the gas-phase dissociative electron attachment e⁻ + ZnMe2(NMe3) → ZnMe(NMe3) + CH3⁻ was studied in B2GP-PLYP-D3(BJ)//ωB97X-D3(BJ) (remark: not checked against measurements), where its thermochemical threshold energy at 0 K equals 3.15 eV.
A neutral C atom on Si's site in Si(001)-(2×1):H at an in-plane strain of +3.0% (slab model with a 2.51 nm² lateral cell) was studied in HSE06-D3(BJ)//r2SCAN+rVV10 (remark: r2SCAN+rVV10 missed its lab check), where its segregation energy from the ninth atomic layer to the top atomic layer (negative if favourable) equals -1.17 eV, its segregation energy from the ninth atomic layer to the second atomic layer (negative if favourable) equals -0.44 eV, its segregation energy from the ninth atomic layer to the third atomic layer (between the dimer rows) (negative if favourable) equals 0.55 eV, its segregation energy from the ninth atomic layer to the third atomic layer (under a dimer row) (negative if favourable) equals -0.66 eV, its segregation energy from the ninth atomic layer to the fourth atomic layer (between the dimer rows) (negative if favourable) equals 0.32 eV and its segregation energy from the ninth atomic layer to the fourth atomic layer (under a dimer row) (negative if favourable) equals -0.47 eV.
Within rev-vdW-DF2, Cp adsorbed on Rh(111) precovered with 9.9 O per nm² (slab area 1.01 × 10⁻¹⁴ cm² per cell) (remark: the search may have missed a lower arrangement of the layer) is found to have a net Bader charge on the adsorbate of 0.14 e, a work function change on adsorption of -1.14 eV and a highest harmonic wavenumber of the adsorbate of 3135 cm-1.
Within B2GP-PLYP-D3(BJ)//ωB97X-D3(BJ), gaseous AlH(OH) (name: hydrido(hydroxo)aluminium) (remark: not checked against measurements) is found to have a vertical ionization energy of 7.90 eV, an adiabatic ionization energy of 7.04 eV, a vertical electron affinity of 0.69 eV, an adiabatic electron affinity of 0.94 eV and an anion vertical detachment energy of 1.34 eV.
Within r2SCAN, an In atom (bonded to 5 O; to 6 O without the defect; 2.66 Å from the defect) at an O vacancy (charge 0; the missing O was bonded to 3 In and 1 Zn; nearest metals In at 1.7 Å, In at 1.8 Å, In at 2.7 Å, Zn at 2.7 Å and In at 3.6 Å) in amorphous In-Ga-Zn oxide (In:Ga:Zn = 5:1:3) (remark: not checked against measurements; a learned potential made the glass; with the core hole its sign may differ) is found to have an initial-state In 1s binding-energy shift (relative to its element's mean in the defect-free film) of -0.19 eV and an initial-state In 1s binding-energy shift (relative to the same atom without the defect) of 0.21 eV.
Within RPBE on r2SCAN+rVV10 geometries, a (001)-oriented ferroelectric PbTiO3 film (P4mm) sandwiched between short-circuited VN(001) electrodes (17 cation planes thick, ending in PbO, rock-salt VN strained to fit the film, abrupt single-domain model) (remark: not checked against measurements; the electrode is strained by up to 5.3%; carriers spilled into the film in r2SCAN+rVV10, so barriers and fields reflect a pinned band edge, not the interface) is found to have an out-of-plane electric field in the film (negative if it opposes the polarization) of 0.2 MV/cm.
aluminum impurity at the (11-21)[1-100] symmetric tilt boundary in hexagonal close-packed ruthenium (solute on the Ru site 3.2 Å away from the interface plane, boundary area of 0.84 nm² per solute atom) was studied in r2SCAN (remark: this method missed its lab check), where its segregation energy from a substitutional site in bulk Ru (negative if bound) equals -0.11 eV.
the gas-phase ligand exchange Rh(acac)3 + BH3 → RhH(acac)2 + BH2OC(CH3)(CHC(CH3)(O)) (acac: acetylacetonate) was studied in r2SCAN-D4//ωB97X-D3(BJ) (remark: not checked against measurements), where its transition-state enthalpy at 298 K (relative to the separated reactants, singlet path, step 1 of 2) equals -1.1 kJ/mol.